Calculated properties

PET-OMat-S (machine-learned potential) gives Ti4GeC2P in No. 187 an energy of formation of -0.9 eV/atom.

SevenNet-l3i5 (machine-learned potential) gives ordered Ta2.5Nb2.5Mn in No. 47 (1 + 1 superlattice) an energy of formation of 0.0 eV/atom.

RPA@r2SCAN gives YNi in No. 194 an energy of formation of -0.3 eV/atom.

PET-MAD-S 1.6 (machine-learned potential) gives Zr4Ta2BiSb in P4/mmm (2 + 2 superlattice) an energy of formation of -0.3 eV/atom.

HSE06 predicts that CaMgPb2P4 in No. 82 (1 + 1 superlattice) has an energy of formation of -0.2 eV/atom.

r2SCAN predicts that K4Sn2Ge2As2SbP in No. 6 (2 + 2 superlattice) has an energy of formation of -0.4 eV/atom.

vdW-DF2 predicts that MgYCuP2 in No. 156 has an energy of formation of -1.0 eV/atom.

r2SCAN gives Li3AgH4S4 in No. 3 an energy of formation of -0.7 eV/atom.

RPA@r2SCAN gives Pd2AgAl in No. 123 an energy of formation of -0.6 eV/atom.

HSE06 predicts that PdPtSi in P4/nmm (1 + 1 superlattice) (remark: doubtful: it includes the strain energy of another functional's geometry) has an energy of formation of -0.8 eV/atom.

vdW-DF2 predicts that HfScNb2 in Cmm2 has an energy of formation of 0.1 eV/atom.

optPBE-vdW gives NbCd3 in No. 221 an energy of formation of 0.1 eV/atom.